Task: estimate the r2SCAN result for Cu3Ga3SiSe8 (space group P-4).
Answer: E_above_hull 6 meV atom⁻¹, atomisation energy per atom 3.57 eV per atom and ρ 5.23 g/cc

Task: estimate the r2SCAN result for Sr2NiZn2As3 (space group P63/mmc).
Answer: ⟨q_Bader⟩(Sr) 1.41 e, ⟨q_Bader⟩(Ni) -0.26 e, ⟨q_Bader⟩(Zn) 0.55 e and ⟨q_Bader⟩(As) -1.22 e

Q: What does r2SCAN give for Ti4TaCo (space group Cmmm)?
A: The average Bader volume per Ti atom is 14.5 Å3, the average Bader volume per Ta atom is 21.3 Å3 and the average Bader volume per Co atom is 17.0 Å3.

Task: estimate the r²SCAN+rVV10 result for Fr2PdAs2 (space group Cmcm).
Answer: DOS effective mass md* of the conduction band 1.8 m₀, CB effective density of states at 300 K 6.2e+19 per cm³, energy separation to the next conduction band 0.09 eV, mh* 1.2 m₀, hole DOS mass mdh 2.8 m₀ and Nv at 300 K 1.2e+20 per cm³